crystal  case  theory  remark  relative energy with respect to the wurtzite film [meV per formula unit]
layered hexagonal Al₀.₆₇Sc₀.₃₃N doped with 8.33 cat% La, held flat  film constrained in plane to the (0001) net of the wurtzite phase, equibiaxial strain +3%, alloy modeled by one Al₂₈Sc₁₆La₄N₄₈ SQS  HSE06 on r²SCAN+rVV10 geometries  not checked against measurements  145.7
layered hexagonal AlN doped with 8.33 cat% Sc, held flat  film constrained in plane to the (0001) net of the wurtzite phase, equibiaxial strain +3%, alloy modeled by one Al₄₄Sc₄N₄₈ SQS  HSE06 on r²SCAN+rVV10 geometries  not checked against measurements  168.6
layered hexagonal Al₀.₇₅Sc₀.₂₅N doped with 8.33 cat% B, held flat  film constrained in plane to the (0001) net of the wurtzite phase, equibiaxial strain +3%, alloy modeled by one Al₃₂Sc₁₂B₄N₄₈ SQS  r²SCAN  not checked against measurements  127.8
layered hexagonal GaN doped with 33.3 cat% Y, held flat  film constrained in plane to the (0001) net of the wurtzite phase, equibiaxial strain -3%, alloy modeled by one Ga₃₂Y₁₆N₄₈ SQS  GGA-PBEsol  not checked against measurements  395.4
layered hexagonal GaN doped with 16.7 cat% La, held flat  film constrained in plane to the (0001) net of the wurtzite phase, equibiaxial strain -1%, alloy modeled by one Ga₄₀La₈N₄₈ SQS  HSE06 on r²SCAN+rVV10 geometries  not checked against measurements  458.5
layered hexagonal GaN doped with 8.33 cat% Y, held flat  film constrained in plane to the (0001) net of the wurtzite phase, equibiaxial strain +1%, alloy modeled by one Ga₄₄Y₄N₄₈ SQS  r²SCAN+rVV10  not checked against measurements  461.2
layered hexagonal Al₀.₇₅Sc₀.₂₅N doped with 16.7 cat% La, held flat  film constrained in plane to the (0001) net of the wurtzite phase, equibiaxial strain -1%, alloy modeled by one Al₂₈Sc₁₂La₈N₄₈ SQS  r²SCAN+rVV10  not checked against measurements  349.4
layered hexagonal (held flat) Al0.75Sc0.25N with Ga on 16.7% of the cation sites  clamped to the wurtzite phase's (0001) plane at +1% biaxial strain, one quasi-random Al28Sc12Ga8N48 cell  GGA-PBEsol  not checked against measurements  229.4
layered hexagonal GaN doped with 8.33 cat% B, held flat  film constrained in plane to the (0001) net of the wurtzite phase, equibiaxial strain +1%, alloy modeled by one Ga₄₄B₄N₄₈ SQS  DFT-LDA  not checked against measurements  460.2
layered hexagonal AlN alloyed with Zn and Si (8.33% and 8.33% of the cation sublattice, respectively), flat layers imposed  film constrained in plane to the (0001) net of the wurtzite phase, equibiaxial strain +2%, alloy modeled by one Al₄₀Zn₄Si₄N₄₈ SQS  DFT-LDA  not checked against measurements  281.7
flat-layered hexagonal phase of GaN, with out-of-plane buckling not allowed  epitaxially strained to the (0001) plane of the wurtzite phase at +1% biaxial strain  RPA@r²SCAN on r²SCAN+rVV10 geometries  not checked against measurements  544.1
layered hexagonal GaN doped with 4.17 cat% B, held flat  film constrained in plane to the (0001) net of the wurtzite phase, equibiaxial strain +2%, alloy modeled by one Ga₄₆B₂N₄₈ SQS  HSE06 on r²SCAN+rVV10 geometries  not checked against measurements  457.8
layered hexagonal GaN doped with 16.7 cat% Lu, held flat  film constrained in plane to the (0001) net of the wurtzite phase, equibiaxial strain 0%, alloy modeled by one Ga₄₀Lu₈N₄₈ SQS  DFT-LDA  not checked against measurements  452.6
layered hexagonal (held flat) ZnO with Mg on 16.7% of the cation sites  clamped to the wurtzite phase's (0001) plane at +1% biaxial strain, one quasi-random Zn40Mg8O48 cell  r²SCAN  not checked against measurements  175.4
layered hexagonal (held flat) GaN with In on 33.3% of the cation sites  clamped to the wurtzite phase's (0001) plane at +3% biaxial strain, one quasi-random Ga32In16N48 cell  r²SCAN  not checked against measurements  381.4
layered hexagonal (held flat) AlN with Mg on 16.7% of the cation sites and Ta on 8.33% of the cation sites  clamped to the wurtzite phase's (0001) plane at 0% biaxial strain, one quasi-random Al36Mg8Ta4N48 cell  DFT-LDA  not checked against measurements  281.9
layered hexagonal AlN doped with 8.33 cat% Gd, held flat  film constrained in plane to the (0001) net of the wurtzite phase, equibiaxial strain -3%, alloy modeled by one Al₄₄Gd₄N₄₈ SQS  r²SCAN+rVV10  not checked against measurements  645.6